DFT results

- monoclinic Ga₂O₃, P_O, charge +2, spin 1/2, on the O site with 3 Ga at a mean 1.91 Å, about C1 symmetry, nucleus: Ga with 3 O at 1.80 to 1.85 Å and 1 P at 2.24 Å, 2.24 Å from the atom with the most spin: HSE (remark: this charge is never the stable one; the isotropic part lacks core polarization) isotropic ⁶⁹Ga hyperfine coupling a -39.3 MHz, axial ⁶⁹Ga hyperfine coupling b (A∥ = a + 2b) 2.99 MHz
- bare W(110), Si atom (in H7NSi3; bonded to 2 H and N, and to 2 W of the surface; Si-N 1.83 Å, Si-surface W 2.51 to 2.70 Å) of reacted trisilylamine (split into H8NSi3 (on W) and H (on W)), coverage 0.88 per nm²: PBEsol ΔSCF on r²SCAN+rVV10 geometries (remark: not checked against measurements; other products may be lower) core-level Si 2p3/2 binding-energy shift (relative to Si bonded to 3 H and N in gaseous SiH3(NSi2H6), after adding the adsorbate-free surface's work function) -2.04 eV
- orthorhombic TiSi₂ (titanium silicide) (Cmcm), Ni_Si, 4c silicon site, first neighbor another silicon atom 2.51 Å away: PBEsol + defect scattering theory (remark: not checked against measurements) residual resistivity in the dilute limit (averaged over directions) 42.5 μΩ cm per at.%
- La-doped wurtzite Al₀.₈₃Sc₀.₁₇N with La on 2.08% of cation sites, fully relaxed Al₃₉Sc₈LaN₄₈ supercell, one special quasi-random structure: HSE (remark: this method missed its lab check) calculated band gap (counting any defect levels) 4.7 eV